{"formula": "InSn3Sb", "sg": "No. 160", "case": "(11-20)-oriented surface", "xc": "r²SCAN+rVV10", "work function [eV]": 4.42}
{"formula": "Co3Si", "sg": "Cmcm", "case": "(110) surface", "xc": "DFT-r2SCAN", "work function [eV]": 4.38}